Computed values

* ABC-type thermal ALD of Mo on Mo(110) (A = Mo(acac)3, B = O2, C = H2), doses: 10 Pa for 2 s then 100 Pa for 10 s then 100 Pa for 10 s, with 5 s purges, acac: acetylacetonate: a mean-field microkinetic model on RPBE//rev-vdW-DF2 (worse than guessing on published processes) (remark: this model missed its lab check; the precursor already loosens a ligand as it lands; the model has no sink for the precursor's carbon, so any that stays limits growth; saturation is unsure, as dense layers rebuild the surface; no growth of Mo, with solid Mo4O11 favoured; that may be false, as this functional puts deposition too far uphill) net Mo growth per cycle at 100 °C 0.00 atoms/nm², net Mo growth per cycle at 200 °C 0.00 atoms/nm², net Mo growth per cycle at 300 °C 0.00 atoms/nm²
* otherwise H-passivated Si(001)-(2×1) surface, band of the Si-Cl stretch of Cl bonded to Si (mixed with the motion of the slab's own bonds; one mode per cell) at the reacting site after the step BCl3(g) → BCl2* + Cl* (at the two atoms of one dimer (bare Si and bare Si)), 2.4 nm² cell: r²SCAN+rVV10 (remark: the product may have lower forms) ω_harm 524 cm-1